DFT results

With r²SCAN, we obtain for Sn3GeO5 (P21, No. 4) a constant-volume specific heat capacity at 298 K of 0.360 J/(g K).